DFT results

At the r2SCAN level, HfNi₃Zn₂(10-10) (P-3m1) (3.6 Å thick layer) shows a surface energy per unit area of 1.95 J/m².
According to PBEsol, the (11-20) surface of NaSe (P63/mmc) (7.0 Å film) has a surface energy per unit area of 0.38 J/m².
According to PET-OMat-S (machine-learned potential), Heusler YPd₂Sn(110) (4.7 Å thick layer) has a surface energy per unit area of 0.84 J/m².
According to EAM (force field), Ta₃WMo₈(001) (Immm) (14.3 Å thick layer) has a surface energy per unit area of 2.34 J/m².